rev-vdW-DF2 gives the NH$_{2}$ adsorbate on Ru(0001) (remark: this method missed its lab check) a formation energy ΔE$_{f}$ with respect to gaseous NH$_{3}$ and H$_{2}$ of -0.75 eV.